tetragonal Pd3Ag4Bi (space group No. 139) by DFT (r2SCAN) -> average Bader volume of Pd 17.3 Å3, average Bader volume of Ag 16.7 Å3, average Bader volume of Bi 21.9 Å3
trigonal NaHoCdCl6 (space group No. 163) by r²SCAN+rVV10 (remark: 4f levels left out) -> energy above the convex hull 6 meV per atom, calculated density 3.65 g/cm³
monoclinic Ca3Ga2Sn4 (space group No. 12) by DFT (r2SCAN) -> ε″ (interband, 3 eV) 17, ε″ (interband, 5 eV) 5.5
ZnNiF4 (space group Cmmm) by r²SCAN+U -> average Bader volume of Zn 8.5 Å3, average Bader volume of Ni 8.9 Å3, average Bader volume of F 12.7 Å3
CsCl2 (space group I4/mmm) by r²SCAN+rVV10 -> electron effective mass mn* (density of states) 4.8 m_e, conduction band effective density of states Nc at 300 K 2.7e+20 cm⁻³, energy of the next conduction band above the lowest one 2.45 eV, effective hole mass 1.4 m_e, hole density-of-states effective mass 5.5 m_e, valence-band effective DOS at 300 K 3.2e+20 cm⁻³
LaMg2 (space group P63/mmc) by DFT (r2SCAN) -> La 5d orbital occupancy per atom 2.8, centroid of the occupied La 5d PDOS (EF = 0) -1.09 eV, La 4f orbital occupancy per atom 0.1, centroid of the occupied La 4f PDOS (EF = 0) -0.56 eV
monoclinic Ga5Al2 (space group No. 15) by DFT (r2SCAN) -> Ga 4s PDOS at EF (states/eV/Ga atom) 0.094, Ga 4p PDOS at EF (states/eV/Ga atom) 0.26, Al 3p PDOS at EF (states/eV/Al atom) 0.21
trigonal CePu2S3 (space group No. 164) by DFT (r2SCAN) -> V/N 23 Å^3/atom
BaSrIr2Si2 (space group P4mm) by r²SCAN+rVV10 -> Vzz(Ba) -10.4 ×10²¹ V/m², electric field gradient asymmetry η at the barium nucleus 0.00, Ba quadrupolar coupling constant CQ (absolute value) 59.2 MHz, highest zero-field quadrupole resonance frequency of the Ba nuclei 29.6 MHz, Vzz(Sr) -4.14 ×10²¹ V/m², electric field gradient asymmetry η at the strontium nucleus 0.00
Rb2MgTlSb2 (space group Ibam) by r²SCAN+rVV10 -> Mg quadrupolar coupling constant CQ (absolute value) 1.49 MHz, highest zero-field quadrupole resonance frequency of the Mg nuclei 0.447 MHz, Vzz(Tl) -4.31 ×10²¹ V/m², electric field gradient asymmetry η at the thallium nucleus 0.50, Vzz(Sb) 22.2 ×10²¹ V/m², electric field gradient asymmetry η at the antimony nucleus 0.48
tetragonal HfNi5Si (space group No. 123) by DFT (r2SCAN) -> plasma frequency 2.79 eV, root mean square (RMS) electron velocity on the Fermi surface 3.91 ×10⁵ m/s, bulk resistivity × electron mean free path 31.1 ×10⁻¹⁶ Ω m², lowest plasma frequency ωp 2.65 eV, largest principal value of ωp 2.85 eV, resistivity–mean free path product along the best axis 30.6 ×10⁻¹⁶ Ω m²
monoclinic Sr2CrCl6 (space group No. 14) by r²SCAN+U+rVV10 -> Cr 3d orbital occupancy per atom 4.6, chromium 3d band centre (filled states only, valence band top at zero) -2.11 eV, Cl 3p orbital occupancy per atom 5.7, chlorine 3p band centre (filled states only, valence band top at zero) -3.81 eV
HfSe3 (space group Cmcm) by r²SCAN+rVV10 (remark: elastically unstable) -> single-crystal elastic constant C44 17.1 GPa, single-crystal elastic constant C55 27.7 GPa, single-crystal elastic constant C66 -10.3 GPa
monoclinic C14H18BrNOS (space group No. 4) by r²SCAN+rVV10 shifted to the HSE06 gap -> refractive index in the long-wavelength limit 1.73, ion-clamped dielectric constant 3.00, n at 589 nm 1.77, long-wavelength Δn 0.189, 589 nm birefringence 0.213, reciprocal dispersive power 29
tetragonal Y2Cu3ZnAl4 (space group No. 115) by DFT (r2SCAN) -> volume-normalized absorption cross section of a small nanosphere in water (400–700 nm) 21 μm²/μm³, volume-normalized absorption cross section of a small nanosphere in water (700–1350 nm) 5.3 μm²/μm³
monoclinic CaThSi2O7 (space group No. 5) by DFT (r2SCAN) -> O 2p orbital occupancy per atom 5.1, oxygen 2p band centre (filled states only, valence band top at zero) -2.01 eV
hexagonal Y3RhAu2Zn3 (space group No. 189) by DFT (r2SCAN) -> ε″ (interband, 3 eV) 10, ε″ (interband, 5 eV) 6.3
tetragonal CrNi7 (space group No. 123) by DFT (r2SCAN) -> 450 nm reflectance 71 %, 550 nm reflectance 70 %, 633 nm reflectance 71 %, 650 nm reflectance 71 %
HgGe2I4 (space group R-3m) by r²SCAN+rVV10 -> energy above the convex hull 65 meV per atom, cohesive energy 2.31 eV per atom, calculated density 5.66 g/cm³, formation energy E_f calculated with spin–orbit coupling (SOC) -0.193 eV per atom
cubic Cs3(NH3)4F3 (space group No. 220) by DFT (r2SCAN) -> single-crystal elastic constant C11 35.7 GPa, single-crystal elastic constant C12 18.1 GPa, single-crystal elastic constant C44 9.2 GPa
MnTi2NbO8 (space group Cmmm) by r²SCAN+U -> O 2p orbital occupancy per atom 4.9, oxygen 2p band centre (filled states only, valence band top at zero) -3.45 eV
DyPt2In (space group P63/mmc) by DFT (r2SCAN) -> Dy 5d PDOS at EF (states/eV/Dy atom) 0.58, Pt 5d PDOS at EF (states/eV/Pt atom) 0.22, In 5s PDOS at EF (states/eV/In atom) 0.048, In 5p PDOS at EF (states/eV/In atom) 0.74
monoclinic Pd3AuAl2 (space group No. 11) by DFT (r2SCAN) -> Pd 4d orbital occupancy per atom 9.4, centroid of the occupied Pd 4d PDOS (EF = 0) -3.43 eV, Au 5d orbital occupancy per atom 9.6, centroid of the occupied Au 5d PDOS (EF = 0) -5.23 eV, Al 3p orbital occupancy per atom 2.1, centroid of the occupied Al 3p PDOS (EF = 0) -4.07 eV
orthorhombic Zr4ON3 (space group No. 65) by DFT (r2SCAN) -> Vzz(O) 0.42 ×10²¹ V/m², electric field gradient asymmetry η at the oxygen nucleus 0.04, O quadrupolar coupling constant CQ (absolute value) 0.260 MHz, highest zero-field quadrupole resonance frequency of the O nuclei 0.078 MHz